RuNiZn2 (P4/mmm)
functional: vdW-DF
density of states within about 0.2 eV of the Fermi level: 1.040 states/eV per atom
mean Fermi velocity: 2.901 10⁵ m/s

rock salt zirconium(IV) carbide (Fm-3m)
functional: r2SCAN
density of states within about 0.2 eV of the Fermi level: 0.132 states/eV per atom
Drude plasma energy (mean over directions): 3.220 eV
resistivity times mean free path, ρλ (mean over directions): 32.36 10⁻¹⁶ Ω m²

TiAuGa2 (P4/mmm), in the TiAuAl2 lattice
functional: PBEsol
density of states within about 0.2 eV of the Fermi level: 0.465 states/eV per atom
mean Fermi velocity: 5.028 10⁵ m/s

RuRh3Al4 (P4/mmm)
functional: HSE06
density of states within about 0.2 eV of the Fermi level: 0.145 states/eV per atom